Simulation summary

titanium disilicide (Cmcm, #63), randomly distributed Ti vacancies, defect-to-lattice-site ratio 12.1:100, corresponding to 36% of the titanium positions; PBEsol (remark: a cell changed shape, which a film might not allow); typical distance from Ti to the nearest Ti 3.13 Å; typical distance from Ti to the nearest Si 2.53 Å; typical distance from Si to the nearest Si 2.43 Å